Computed values

Formula  Symmetry  Case  Functional  Result
Pb2NbZrO6  P4/mmm  on the lattice of Pb2NbTiO6  PBE  lowest zone-center optical phonon frequency (negative if imaginary) -86.85 cm-1
PtAu  P4/mmm  +1% biaxial strain in the (110) plane, other dimensions held  PBEsol  lowest zone-center optical phonon frequency (negative if imaginary) 97.34 cm-1
As2 Ta1 W1  Pmm2, no. 25  -1.2% equibiaxial strain in (100)  r2SCAN  lowest zone-center optical phonon frequency (negative if imaginary) 76.57 cm-1
rhombohedral GeTe  -  -1.6% equibiaxial strain in (0001)  MACE-MPA-0 (machine-learned potential)  lowest zone-center optical phonon frequency (negative if imaginary) 120.9 cm-1
Ti8CN7  Cmmm  -  PET-OMat-S (machine-learned potential)  lowest zone-center optical phonon frequency (negative if imaginary) 147.5 cm-1
Y6ZnInC2  P4/mmm  -  MACE-MPA-0 (machine-learned potential)  lowest zone-center optical phonon frequency (negative if imaginary) 66.39 cm-1
Pb6 S5 Se1  P-3m1, no. 164  -  MACE-MPA-0 (machine-learned potential)  lowest zone-center optical phonon frequency (negative if imaginary) 15.68 cm-1
Ag2 Al3 La1  P6/mmm, no. 191  -  PBEsol  lowest zone-center optical phonon frequency (negative if imaginary) 94.83 cm-1
KMgH3  Pm-3m  -  r2SCAN  lowest zone-center optical phonon frequency (negative if imaginary) 194.6 cm-1
Al2PSb  P3m1  -0.5% uniaxial strain along [11-20]  PBEsol  lowest zone-center optical phonon frequency (negative if imaginary) 63.02 cm-1
PdNi3Si8  Cmmm  -  SevenNet-0 (machine-learned potential)  lowest zone-center optical phonon frequency (negative if imaginary) -29.42 cm-1
Ga2AlN3  Imm2  +1% uniaxial strain along [010]  PBEsol  lowest zone-center optical phonon frequency (negative if imaginary) 175.0 cm-1; mean electronic dielectric constant ε∞ 5.460; n∞ (orientational average) 2.337
Ge  P43212  -1.2% uniaxial strain along [110]  Tersoff (force field)  lowest zone-center optical phonon frequency (negative if imaginary) 52.46 cm-1
Ga1 In1 N2  P3m1, no. 156  at 8 GPa  PET-MAD-S 1.6 (machine-learned potential)  lowest zone-center optical phonon frequency (negative if imaginary) 107.4 cm-1
Ba1 O6 Sr1 Ti2  Fm-3m, no. 225  -  rigid-ion Morse (force field)  lowest zone-center optical phonon frequency (negative if imaginary) 131.6 cm-1
chalcopyrite AgAlSe2  I-42d, no. 122  -  r2SCAN  lowest zone-center optical phonon frequency (negative if imaginary) 27.73 cm-1
Ce2 Lu1 O6 Sc1  P3m1, no. 156  -  SevenNet-l3i5 (machine-learned potential)  lowest zone-center optical phonon frequency (negative if imaginary) 54.54 cm-1
Br3 Ti1  -  two-dimensional structure  PBEsol  lowest zone-center optical phonon frequency (negative if imaginary) -111.1 cm-1
N4 O1 S1 Zr4  Cm, no. 8  -  SevenNet-0+D3(BJ) (machine-learned potential)  lowest zone-center optical phonon frequency (negative if imaginary) 49.31 cm-1
Ga2 Li2 Sr1  I4/mmm, no. 139  +2% equibiaxial strain in (001)  PBE  lowest zone-center optical phonon frequency (negative if imaginary) 77.78 cm-1
Li2 Nb1 O6 Ta1  R-3, no. 148  -  SevenNet-l3i5 (machine-learned potential)  lowest zone-center optical phonon frequency (negative if imaginary) -99.79 cm-1
Al1 Ga1 In1 Sb3  Cm, no. 8  -  PET-OMat-S+D3(BJ) (machine-learned potential)  lowest zone-center optical phonon frequency (negative if imaginary) 28.00 cm-1
rutile SnO2  -  applied [001]–[100] shear of +3.6%  rigid-ion Morse (force field)  lowest zone-center optical phonon frequency (negative if imaginary) 170.1 cm-1
RhCu3  Cmmm  -1.5% biaxial strain in the (001) plane  PET-OMAD-S (machine-learned potential)  lowest zone-center optical phonon frequency (negative if imaginary) 93.42 cm-1